Calculated properties

When the reaction Rh(CH2CHCHCH2)(Cp)* + O* → Rh(CH2CHCHCH2)* + cyclo[CH(O)CHCHCHCH]* on Rh(211) precovered with 7.9 O per nm² (1.78 nm² cell) is calculated with harmonic transition-state theory on r2SCAN+rVV10//rev-vdW-DF2 (remark: the same calculation in rev-vdW-DF2 missed its lab check on clean surfaces' barriers; the layer rearranges into a higher form than its reference, and a lower one may exist; the surface itself rearranges; only an estimate, as no saddle converged; the slab's lower magnetic state isn't used; may be too fast, as any rise to the separated fragments isn't counted), the log10(kf/s⁻¹) at 200 °C, per site at unit coverages is -30.4, the log10(kf/s⁻¹) at 300 °C, per site at unit coverages is -22.9 and the log10(kf/s⁻¹) at 400 °C, per site at unit coverages is -17.6.
We ran r2SCAN+rVV10 on tetragonal (P42/nmc) HfO2 with Sr on 3.12% of the cation sites, compensating vacancies on 1.56% of the O sites and uncompensated vacancies on 1.56% of the O sites (stress-free, one quasi-random Hf31SrO62 cell) (remark: the tetragonal cell is distorted, and is tetragonal only on average) and found that its average volume per cation is 33.18 Å3.
When an O atom (bonded to 3 In and 1 Zn; 3.43 Å from the defect) at an O vacancy holding one H (charge +1; as H on metal; the missing O was bonded to 1 In and 2 Ga; nearest metals Ga at 1.7 Å, Ga at 2.2 Å, In at 2.3 Å, In at 3.0 Å and Zn at 3.4 Å) in In-Ga-Zn oxide (amorphous, 2:1:1 metal atomic ratio) is calculated with r2SCAN meta-GGA (remark: not checked against measurements; a learned potential made the glass; without the cell's charged background, about 0.2 eV higher per unit of positive charge; with the core hole its sign may differ), the initial-state O 1s core-level shift (CLS) from the mean O binding energy in the defect-free film is 0.01 eV and the initial-state ΔBE(O 1s) vs. the same atom without the defect is 0.02 eV.
We ran HSE06 hybrid DFT on Pd on the Al site in wurtzite AlN (charge 0, spin 3/2, about C3v symmetry, nucleus: Al with 4 N at 1.87 to 1.90 Å, 3.11 Å from the atom with the most spin, mean of 3 alike) (remark: the isotropic part lacks core polarization) and found that its smallest-magnitude principal value of the ²⁷Al hyperfine tensor is -0.20 MHz, its ²⁷Al principal hyperfine constant Aii (middle in magnitude) is -1.21 MHz and its largest-magnitude principal value of the ²⁷Al hyperfine tensor is -1.84 MHz.
When a Nb–Y defect pair (Nb_Hf–Y_Hf) in monoclinic HfO2 (charge +1, spin 1/2, about C1 symmetry, nucleus: O with 2 Hf at 2.14 to 2.16 Å and 1 Y at 2.37 Å, with the most spin) is calculated with r2SCAN on HSE06 geometries, the e²qQ/h for ¹⁷O is -11.5 MHz and the Voronoi atomic spin population ρ is 0.650 electrons.
We ran transition-state theory with Eckart tunneling on r2SCAN-D4//ωB97X-D3(BJ) on the gas-phase protolysis Mo(CH2CHCH2)Cp(CO)2 + HN(CH3)2 → Mo(N(CH3)2)Cp(CO)2 + CH3CHCH2 (remark: the same calculation in ωB97M-V missed its lab check on rates) and found that its log10(k∞/cm³ molecule⁻¹ s⁻¹) at 100 °C is -26.3, its log10(k∞/cm³ molecule⁻¹ s⁻¹) at 200 °C is -24.0, its log10(k∞/cm³ molecule⁻¹ s⁻¹) at 300 °C is -22.4 and its log10(k∞/cm³ molecule⁻¹ s⁻¹) at 400 °C is -21.2.
When NH2(ads) → NH(ads) + H(ads) on WSi2(112) (tetragonal, Si termination, N precoverage 7.2 nm⁻²) (1.24 nm² cell) is calculated with harmonic transition-state theory on rev-vdW-DF2 (remark: this method missed its lab check on clean surfaces' barriers; the surface itself rearranges), the log10 of the rate constant of the forward reaction in s⁻¹ at 200 °C is -2.9, the log10 of the rate constant of the forward reaction in s⁻¹ at 300 °C is -0.3, the log10 of the rate constant of the forward reaction in s⁻¹ at 400 °C is 1.6 and the log10 of the reverse rate constant in s⁻¹ at 300 °C, per site at unit coverages is -0.3.
We ran a mean-field microkinetic model on optB88-vdW//rev-vdW-DF2 (worse than guessing on published processes) on thermal ALD of TiSi on Si-terminated TiSi(210) (axes b < c < a) from Ti(N(CH3)2)3Cp, then SiH2I2 (doses: 10 Pa for 2 s then 100 Pa for 10 s, with 5 s purges) (remark: this model missed its lab check; the model has no sink for the precursor's carbon, so any that stays limits growth; some by-products' volatility is assumed; no growth of TiSi, with solid SiC favoured; that may be false, as this functional puts deposition too far uphill) and found that its net growth per cycle (GPC) of Si at 100 °C is 0.00 atoms/nm², its net growth per cycle (GPC) of Ti at 100 °C is 0.00 atoms/nm², its net growth per cycle (GPC) of Si at 200 °C is 0.00 atoms/nm², its net growth per cycle (GPC) of Ti at 200 °C is 0.00 atoms/nm², its net growth per cycle (GPC) of Si at 300 °C is 0.00 atoms/nm² and its net growth per cycle (GPC) of Ti at 300 °C is 0.00 atoms/nm².
We ran DD-r2SCAN on Te on the As site in CuAu-I ordered InGaAs2 (an ordered alloy, in its lowest form at each charge) (remark: not checked against measurements) and found that its relaxation volume of the defect with charge +1, electron chemical potential at the VBM is 15.0 Å3, its trace of the relaxation volume tensor for q = +1, EF at the CBM is 31.0 Å3, its sensitivity of the defect formation energy to biaxial tensile strain in the (001) plane, charge state +1, electron chemical potential at the VBM is -100 meV/%, its minimum strain derivative of the defect formation energy over orientations, uniaxial tension along [100] of the tetragonal cell, charge state +1, Fermi level at the VBM is -58 meV/% and its max. dE_f/dε over orientations (uniaxial stress ∥ [100], tetragonal cell, tensile ε > 0, q = +1, EF = E_VBM) is -40 meV/%.
We ran HISS on a (V_N + 2F) defect near the interface of Si2N2O with the Si(001) substrate (0.2 Å into the Si from interface 1) (remark: one site in one model; shallow levels aren't counted) and found that its most stable defect charge state with the Fermi energy at the top of the silicon valence band is 3 e and its defect charge state with the Fermi level at the Si conduction band edge is 1 e.
When the reaction Si-H + H2S → Si-SH + H2 of one molecule with one Si-H bond in hydrogenated amorphous silicon, with 10% H (modelled as H12Si108) (at one 1.5 Å bond picked for a low product, with the attacked Si bonded to 1 H and 3 Si, and the leaving H to 1 Si) is calculated with rev-vdW-DF2 on r2SCAN+rVV10 geometries (remark: barely checked against measurements; a learned potential made the glass; some cells of the glass have a lower form; probably about 0.2 eV too low, to judge by coupled cluster on molecules), the TS energy (relative to the isolated molecule and bare glass) is 1.31 eV.
We ran ωB97M-V/SMD//B3LYP-D4 on the fifth transition state in the aqueous cleavage of the Si-N bond of Si(NH2)F2-NHSiH3 (a cluster model of silicon nitride) by H2PO4⁻ (3 further explicit waters, etchant at 1 mol/L, associative path; at this point: Si-N breaks) and found that its Wiberg bond order between the central Si and the leaving N is 0.04, its intrinsic atomic orbital (IAO) charge on the Si center is 1.94 e and its IAO-derived partial atomic charge on the N being displaced is -1.02 e.
We ran r2SCAN+rVV10//rev-vdW-DF2 on the reaction Zr(CH3O)(MeCp)2(CH2)* → Zr(CH3O)(MeCp)2* + CH2* on Al-terminated D023-ZrAl3(110) (remark: the same calculation in rev-vdW-DF2 missed its lab check; no saddle, and the path may rise further) and found that its barrier along the proposed path, relative to the adsorbed reactant is 1.18 eV.
When the O atom (of those within 4 Å) whose 1s level changes most at an O vacancy (charge 0) in a-In-Zn-O (cation ratio In:Zn = 1:1) is calculated with r2SCAN ΔSCF (remark: not checked against measurements; a learned potential made the glass; some sites may ionize in a larger cell; some sites aren't minima in HSE06; some sites include a lasting rearrangement of the glass), the O 1s BE shift vs. the defect-free film's O mean (average of 25 sites) is -0.03 eV, the O 1s binding energy minus its mean over O atoms in the defect-free film, lowest of 25 sites is -0.52 eV, the ΔBE(O 1s) relative to the O mean in the defect-free film (max of 25 sites) is 0.70 eV, the 1σ of the O 1s CLS (N = 25 sites) is 0.29 eV, the mean O 1s binding-energy shift of the 10 sites coordinated by 2 In and 2 Zn, referenced to the mean for O in the defect-free film is -0.02 eV and the mean O 1s binding-energy shift of the 3 sites coordinated by 3 In and 1 Zn, referenced to the mean for O in the defect-free film is 0.05 eV.
When the gas-phase dissociation HfCl3(hmds)⁺ → HfCl3 + hmds⁺ (rearranged) (hmds: bis(trimethylsilyl)amido) is calculated with ωB97M-V//ωB97X-D3(BJ) (remark: not checked against measurements), the ΔE_diss(0 K) is 1.85 eV.
We ran r2SCAN meta-GGA on interstitial H at the (11-22) twin boundary in WC-type TaN (most stable site, one solute atom per 0.84 nm²) and found that its distance from the H solute to the nearest Ta atom is 1.87 Å, its Bader charge of the H solute is -0.53 e and its atomic volume of the H solute (Voronoi) is 14.2 Å3.
When the band of the O-H stretch of OH bonded to three Ti (3 modes per cell) at the reacting site before the step O-H* + MoO2Cl2 → O-MoO2Cl* + HCl on O-terminated TiN(111) (a full O layer at the next N sites) with H on 1/3 of the O atoms (0.9 nm² cell) is calculated with r2SCAN+rVV10 (remark: an idealized termination), the average length of the stretching bonds is 0.963 Å and the Cartesian interatomic force constant along the bond is 49.0 eV/Å².
We ran HSE06 hybrid DFT on a vacancy–F defect pair (V_Ge–F_i) in diamond-cubic Ge (space group Fd-3m, cubic) (in its lowest form at each charge) and found that its thermodynamic transition level ε(+1/0) relative to the valence band maximum at a hydrostatic volumetric strain of -1.5% is 0.101 eV, its thermodynamic transition level ε(+1/0) relative to the valence band maximum at a hydrostatic volumetric strain of +1.5% is 0.127 eV, its defect level E(+1/0) − Ev in the most stable orientation, uniaxially stressed along [110] to -1% strain is 0.007 eV and its defect level E(+1/0) − Ev in the most stable orientation, uniaxially stressed along [110] to +1% strain is 0.078 eV.
We ran optB86b-vdW on r2SCAN geometries on Ir migration by the vacancy mechanism in V2AlC (space group P63/mmc) (on Al's site, paired with a vacancy of Al) (remark: not checked against measurements) and found that its solute–vacancy binding energy (positive = attractive) is 0.00 eV.
We ran RPBE//r2SCAN+rVV10 on the removal of one surface atom as IrBr3(g) on initially clean Ir(100) after adsorption of 6.8 Br atoms per nm² (1.18 nm² cell) (remark: not checked against measurements; an upper bound) and found that its ΔE_rem (minimum over sites found, any ligands supplied by the surface) is 5.22 eV.
We ran HSE06 on r2SCAN geometries on an O atom (bonded to 2 In and 2 Ga; 2.78 Å from the defect) at interstitial H (charge -1; as H on metal; nearest metals Ga at 1.7 Å, In at 1.9 Å, Ga at 2.9 Å, Ga at 3.0 Å and In at 3.5 Å) in a-In-Ga-O (cation ratio In:Ga = 1:1) (remark: such values missed their lab check; a learned potential made the glass; usually not the lowest form at this charge) and found that its ¹⁷O NMR quadrupolar coupling parameter C_Q is -2.73 MHz.
We ran r2SCAN+rVV10 on the 6-cation-layer rutile (P42/mnm) TiO2(110) slab in vacuum (2×1 cell, bare, doped with 2 Y for Ti and 1 O vacancy per 38 Å² cell, dopants in the middle layers) (remark: not checked against measurements) and found that its mean effective co-ordination number of yttrium is 6.65, its average Y–ligand distance in the first coordination shell is 2.303 Å, its mean Bader charge qB of yttrium is 2.24 e, its d_min(Y–Y) is 4.02 Å, its min. V_O–Y spacing is 1.48 Å and its mean change in the vectors of bonds distant from the dopant sites is 0.02 Å.
When a shorted capacitor of tetragonal (P42/nmc) Hf0.5Zr0.5O2 (100) between O-ended IrO2(100) electrodes (8 cation planes thick, ordered alloy, clamped to the polar phase's lattice, pseudocubic indices, fourfold axis in the plane along the polar phase's long axis, rutile IrO2 strained to fit the film, abrupt single-domain model, at the narrower of its two interfaces) is calculated with r2SCAN+rVV10 (remark: not checked against measurements; an electrode reconstructed; the film reconstructed here), the interfacial Hf–Ir contact density (Hf in the film, Ir in the electrode) is 7.6 per nm², the min. contact length (film Hf to electrode Ir) is 2.91 Å and the ⟨d⟩ of Hf(film)–Ir(electrode) contacts is 3.46 Å.
When a Ga atom (in CH5GaN; bonded to N and C, and to 2 O of the surface) of the adsorbed product of the step O-GaMe2* + NH3 → O-GaMe(NH2)* + CH4 (earlier: GaMe3 binds at O-H and loses Me as CH4) on (101) surface of α-cristobalite SiO2 with a single-silanol density of 4.9 nm⁻² (coverage 0.61 per nm²) is calculated with r2SCAN on r2SCAN+rVV10 geometries (remark: the product may have lower forms), the Bader charge on Ga in the ground state is 1.62 e, the q_Bader(Ga) with the core hole (hole charge included) is 1.97 e and the adsorbate Bader electron gain in the core-hole state (overstates charge transfer) is 0.26.